Calculated properties

When Ge2MnSe4 in R-3m is calculated with r2SCAN+rVV10, the frequency of the lowest Γ-point optical mode (negative values denote imaginary frequencies) is 36.51 1/cm.
When FeMn2Si in P4/mmm is calculated with PBEsol, the B0 is 257 GPa.
When cubic Ca2Sn in Fm-3m (+2% uniaxial strain along [001]) is calculated with PBEsol on HSE06 bands + spin-orbit coupling, the spherically averaged electron mobility μn (300 K) is 139.8 cm2/V·s, the μn (∥ stress, 300 K) is 125.4 cm2/V·s, the electron mobility μe at 300 K averaged over directions normal to the stress axis is 147.1 cm2/V·s, the Tr(μh)/3 at T = 300 K is 10.61 cm2/V·s, the hole mobility along the stress direction at 300 K is 4.810 cm2/V·s and the average μh normal to the stress axis at 300 K is 13.50 cm2/V·s.
We ran r2SCAN on Zn2GeSiN4 in I-4 and found that its a-axis length is 4.500 Å, its c-axis length is 8.520 Å, its mass density is 5.534 g/cm³, its avg. NN distance rNN is 1.836 Å, its shortest bond length from Zn to its first coordination sphere is 2.034 Å and its distance from Zn to its farthest first-shell neighbor is 2.044 Å.